Formula & Space group & Functional & Mean density of states in a window of roughly ±0.4 eV centred on E$_F$ [states/eV per atom] \\
\hline
Sc$_3$Ni$_8$In & R3m & r2SCAN & 0.795 \\